When the gas-phase protolysis Rh(EtCp)(cod) + CH3OH → Rh(CH3O)(cod) + EtCpH (EtCpH: 1-ethylcyclopentadiene, cod: 1,5-cyclooctadiene) is calculated with ωB97X-D3(BJ), the Rh–C bond distance (reacting bond, first reactant) is 2.21 Å, the MBO(Rh–C) for the reacting bond in the first reactant is 1.80, the first reactant's Hirshfeld charge on rhodium is 0.35 e, the r(H-O) for the reacting bond of reactant 2 is 0.96 Å and the H–O Mayer bond order in the second reactant (reacting bond) is 0.98.

We ran ωB97X-D3(BJ) on the gas-phase conversion of Rh(CH2CHCH2)(CO)2 to Rh(CH3CH2O)(CO)2 via protonolysis by CH3CH2OH with release of CH3CHCH2 and found that its Rh–C bond distance (reacting bond, first reactant) is 2.17 Å, its MBO(Rh–C) for the reacting bond in the first reactant is 1.51, its first reactant's Hirshfeld charge on rhodium is 0.16 e, its r(H-O) for the reacting bond of reactant 2 is 0.96 Å and its H–O Mayer bond order in the second reactant (reacting bond) is 0.98.